compound & system & functional & Bader charge of one Zr atom 3.1 Å from the defect center [e] & avg. Bader charge (2 O sites, 3.1 Å from defect center) [e] & Bader charge of one Zr atom 3.3 Å from the defect center [e] & Bader charge of one O atom 3.3 Å from the defect center [e] & avg. Bader charge (2 O sites, 3.5 Å from defect center) [e] & Bader charge of one O atom 3.6 Å from the defect center [e] \\
\hline
monoclinic zirconium oxide & N dopant on an O site next to a Ge dopant on a Zr site (N_O–Ge_Zr), +1 charge state, on the oxygen site with 3 zirconium neighbors between 2.05 and 2.16 Å & r²SCAN & 2.65 & -1.33 & 2.62 & -1.35 & -1.35 & -1.30 \\